Computed values

[r2SCAN meta-GGA] gadolinium hydride oxide in F-43m, cubic: formation enthalpy = -2.41 eV atom⁻¹